How well do first-principles methods describe beta-Hf?

Lattice constant a: calculated: GGA-PBEsol 3.489 Å; GGA-PBE 3.54 Å; r²SCAN 3.538 Å | experiment: 3.61 Å (β, bcc, above 1743 C); 3.615 Å (β, A2 (bcc), high-temperature phase); 3.62 Å (β, cubic, high-temperature phase)
Density: calculated: r²SCAN 13.38 g/cm³; GGA-PBEsol 13.96 g/cm³; GGA-PBE 13.3 g/cm³ | experiment: 12.61 g/cm³ (bcc, 2273 K)